Simulation summary

## Ir_3 on H-terminated Ge(100)-(2×1), one H per dimer atom, lowest-energy configuration found, surface reaction allowed
DFT (PBEsol) results
remark: the same calculation in r2SCAN+rVV10 missed its lab check; it reacts with the surface, and a lower structure may well be missing
energy gain per atom on clustering of isolated adatoms (positive if clustering is favourable): 0.89 eV
E_form per atom (vs. bulk metal): 1.27 eV
energy released per atom on forming the adsorbed cluster from free gas-phase atoms (positive if exothermic): 7.11 eV

## adsorbed tantalum cluster of 4 atoms on single-layer WS2, most stable configuration found, no reaction with the surface
rev-vdW-DF2 results
remark: the same calculation in r2SCAN+rVV10 missed its lab check; rests on an intact structure that is metastable against reacting with the surface
energy gain per atom on clustering of isolated adatoms (positive if clustering is favourable): 2.97 eV
energy to remove one atom from the cluster as an isolated adatom: 4.26 eV
E_form per atom (vs. bulk metal): 3.04 eV
energy released per atom on forming the adsorbed cluster from free gas-phase atoms (positive if exothermic): 5.22 eV

## GaN(10-10)-supported Mn_3 cluster (bare support), most stable configuration found, no reaction with the surface
DFT (PBEsol) results
remark: the same calculation in r2SCAN+rVV10 missed its lab check
energy gain per atom on clustering of isolated adatoms (positive if clustering is favourable): 0.26 eV
energy to remove one atom from the cluster as an isolated adatom: 0.21 eV
energy released per atom on forming the adsorbed cluster from free gas-phase atoms (positive if exothermic): 2.78 eV

## supported Ag_2 cluster on bare c-TaN(100) with a distorted substrate, most stable configuration found, no reaction with the surface
r2SCAN+rVV10 results
remark: this method missed its lab check; the slab's magnetism may be an artefact; a cluster changed between flat and heaped in this method; a soft, vacancy-free slab, unlike the real crystal
energy gain per atom on clustering of isolated adatoms (positive if clustering is favourable): 0.18 eV
energy to remove one atom from the cluster as an isolated adatom: 0.35 eV
E_form per atom (vs. bulk metal): 0.98 eV
energy released per atom on forming the adsorbed cluster from free gas-phase atoms (positive if exothermic): 2.19 eV